Simulation summary

Task: estimate the PET-OMat-S (machine-learned potential) result for IrNi3Si4 [R3, #146].
Answer: K_0 197 GPa

Q: What does r²SCAN give for SrZn2Sb2 [P-3m1, #164] (-1.5% axial strain in the [11-20] direction)?
A: The average transverse strain is 0.341 %.

Task: estimate the r²SCAN result for spinel Mg2VO4 (magnetic moments reversed on every other (001) plane).
Answer: volume 10.3 Å^3/atom

Q: What does PET-MAD-S 1.6 (machine-learned potential) give for VSiC2 [R3m, #160] (remark: without LO-TO splitting)?
A: The ω_max(Γ) is 772 cm-1.